| Crystal | Case | Functional | Remark | EB(C 1s) (EF = 0, calibrated to one experimental line) [eV] |
|---|---|---|---|---|
| clean Ru(0001) | C atom (in C6H18N3Sn; bonded to 3 H and N; one of 6 alike) of reacted Sn(NMe2)4 (split into C6H18N3Sn (on Ru) and C2H6N (on Ru)), surface concentration Γ = 0.99 nm⁻² | r2SCAN ΔSCF on r2SCAN+rVV10 geometries | its lab check passed, but had no case like this; other products may be lower | 285.33 |